Calculated properties

Ru2Al3 (I4/mmm), Pt impurity, rich limits set by the pure elements or spontaneous vacancies, ignoring other compounds by RPBE on r²SCAN geometries (remark: the same calculation in r2SCAN missed its lab check; this route is in doubt) => activation energy for Ru-vacancy-mediated diffusion at equilibrium under Ru-rich conditions, referenced to the most stable site 5.28 eV, equilibrium activation energy for diffusion by the Al vacancy mechanism, relative to its most stable site (Ru-rich limit) 3.47 eV, equilibrium activation energy for diffusion by the Ru vacancy mechanism, relative to its most stable site (Al-rich limit) 3.60 eV, activation energy for Al-vacancy-mediated diffusion at equilibrium under Al-rich conditions, referenced to the most stable site 7.40 eV